Calculations on the band of the skeletal bend at CH bonded to two C and Zr (the lower in wavenumber of 2 such; 2 modes per cell) at the reacting site after the step O-SiMe3* + ZrCp(NMe2)3 → O-Zr(C5H5)(NMe2)2* + SiMe3(NMe2) (earlier: SiMe3(NMe2) binds at O-H and loses NMe2 as HNMe2) on SiO$_2$(101) (α-cristobalite, 4.9 single silanols/nm²) (1.6 nm² cell) with rev-vdW-DF2 (remark: such values missed their lab check in r2SCAN+rVV10; the product may have lower forms) yield an intensity-weighted ⟨ν̃_harm⟩ of 605 cm-1. With HSE06 at r²SCAN's lattice, we obtain for the O-O pair (O$_{i}$–O$_{i}$) in ferroelectric orthorhombic HfO$_2$ (charge 0, at a 3-fold site of O, C1 symmetry, local vibrational mode: the highest of 2, mainly a stretch of O-O) (remark: its lab check passed, but had no case like this) a harmonic wavenumber of 1048 cm-1. Calculations on a gain peak (mostly the Si-H stretch of SiH bonded to three Si) in the infrared difference spectrum (after less before, reacting groups only, field normal to the surface, 20 cm-1 line width) of the step Si-H* + Hf(NEtMe)4 → Si-Hf(NEtMe)3* + HNEtMe on (2×1)-reconstructed Si(100) surface with each dimer atom capped by a single H (1.2 nm² cell) with r²SCAN+rVV10 (remark: the product may have lower forms) yield a harmonic wavenumber of 2133 cm-1. With r²SCAN+rVV10, we obtain for the band of the Al-O stretch of O bonded to Al and three Zn (mixed with the motion of the slab's own bonds; one mode per cell) at the reacting site before the step AlMe2* → AlMe* + Me* (earlier: AlMe3 monomer dissociates at its bond to Me) on uncovered amorphous InGaZnO$_4$ (1.2 nm² cell) (remark: such values missed their lab check in r2SCAN+rVV10; one small patch, and a learned potential made the glass) a harmonic wavenumber of 669 cm-1 and a harmonic frequency ω of the deuterated analog (D for H) of 671 cm-1.